Computed values

Bi1 Ge2 Sb3 Te8 in #8, +3% uniaxial strain parallel to [010]; SevenNet-l3i5 (machine-learned potential); uniaxial stress, positive in tension 0.695 GPa
La1 Lu1 O6 Y2 in #156, +4.5% strain along the [0001] axis, no transverse cell relaxation; GGA-PBE; uniaxial stress, positive in tension 6.569 GPa
Cu1 Na1 Se1 in #129, +2.4% strain along the [110] axis, no transverse cell relaxation; GGA-PBEsol (remark: doubtful); uniaxial stress, positive in tension 1.557 GPa
Sn2CSi5 in Cmm2, -3% uniaxial strain along [100], other dimensions held; GGA-PBEsol; uniaxial stress, positive in tension -3.939 GPa
Cu2O in R-3m, +2.4% uniaxial strain along [1-100], other dimensions held; GGA-PBEsol; uniaxial stress, positive in tension 2.350 GPa
N5 Ti3 V2 in #166, +3% strain along the [0001] axis, no transverse cell relaxation; r²SCAN; uniaxial stress, positive in tension 15.10 GPa
Al2 Cu1 Ni1 in #123, +1% uniaxial strain parallel to [001]; GGA-PBE (remark: doubtful); uniaxial stress, positive in tension 0.358 GPa
Ge3 N8 Pb1 Si2 in #6, -3.6% uniaxial strain parallel to [010]; GGA-PBE; uniaxial stress, positive in tension -13.25 GPa
Cu1 Ga1 N2 Rb1 in #115, +3% uniaxial strain parallel to [001]; LDA (remark: doubtful); uniaxial stress, positive in tension 2.306 GPa
Cu2ZrP2 in P-3m1, -2.4% uniaxial strain along [0001]; GGA-PBEsol (remark: doubtful); uniaxial stress, positive in tension -4.895 GPa
Zn5Ga in P-6m2, -3% uniaxial strain along [1-100]; GGA-PBEsol; uniaxial stress, positive in tension -2.457 GPa
wurtzite ZnS in #186, +2.25% uniaxial strain parallel to [0001]; rev-vdW-DF2; uniaxial stress, positive in tension 2.384 GPa
alpha-Si3N4 in #159, -2.4% strain along the [11-20] axis, no transverse cell relaxation; GGA-PBE; uniaxial stress, positive in tension -9.886 GPa
Au4 Br2 Cl1 N3 in #5, +3% strain along the [100] axis, no transverse cell relaxation; SevenNet-0 (machine-learned potential); uniaxial stress, positive in tension 0.905 GPa
GeSi2N4 in Pm, +2% uniaxial strain along [010], other dimensions held; LDA; uniaxial stress, positive in tension 9.503 GPa
epsilon-CoSi, -4.5% strain along the [110] axis, no transverse cell relaxation; GGA-PBEsol (remark: doubtful); uniaxial stress, positive in tension -22.16 GPa
Cu3S2Se in P-6m2, -2.4% uniaxial strain along [0001]; GGA-PBEsol (remark: doubtful); uniaxial stress, positive in tension -3.981 GPa
Co7 Mn1 in #123, +4.5% uniaxial strain parallel to [100]; GGA-PBEsol; uniaxial stress, positive in tension 7.946 GPa
Ga1 In2 Sb3 in #44, +2.4% uniaxial strain parallel to [100]; AM05; uniaxial stress, positive in tension 1.353 GPa
Co9 Nb1 Ta1 Ti1 in #38, +2% strain along the [100] axis, no transverse cell relaxation; GGA-PBE; uniaxial stress, positive in tension 4.345 GPa
Ca1 Cu3 Zn2 in #65, +3% strain along the [100] axis, no transverse cell relaxation; GGA-PBEsol; uniaxial stress, positive in tension 3.331 GPa
Ge1 Si7 Sn4 in #8, +2% uniaxial strain parallel to [010]; GFN1-xTB (tight binding); uniaxial stress, positive in tension 1.201 GPa
F2 Hf1 N2 Zr1 in #115, +3% strain along the [110] axis, no transverse cell relaxation; GGA-PBE; uniaxial stress, positive in tension 12.28 GPa
chalcopyrite CuInSe2 in #122, +2% uniaxial strain parallel to [001]; GGA-PBE (remark: doubtful); uniaxial stress, positive in tension 0.684 GPa
Hf1 O4 Ti1 in #7, +3.6% uniaxial strain parallel to [010]; GGA-PBE (remark: doubtful); uniaxial stress, positive in tension 4.754 GPa
Cs1 Hg4 K3 Sb4 in #10, +3% uniaxial strain parallel to [100]; GGA-PBE; uniaxial stress, positive in tension 1.151 GPa
O5 Sn1 W1 in #9, -3% strain along the [010] axis, no transverse cell relaxation; r²SCAN; uniaxial stress, positive in tension -5.987 GPa
YBCO (YBa2Cu3O7), +2% uniaxial strain along [100]; GGA-PBEsol; uniaxial stress, positive in tension 2.721 GPa
BaIn2 in P4/nmm, -4.5% uniaxial strain along [110]; GGA-PBEsol; uniaxial stress, positive in tension -2.487 GPa
K1 N2 Na1 Pb1 in #115, +1.5% uniaxial strain parallel to [110]; GGA-PBE; uniaxial stress, positive in tension 1.386 GPa
AgCuO in Cmme, +2.4% uniaxial strain along [001]; GGA-PBE (remark: doubtful); uniaxial stress, positive in tension 0.265 GPa
sulvanite-type Cu3TaSe4, -0.5% uniaxial strain parallel to [111]; GGA-PBE (remark: doubtful); uniaxial stress, positive in tension -0.178 GPa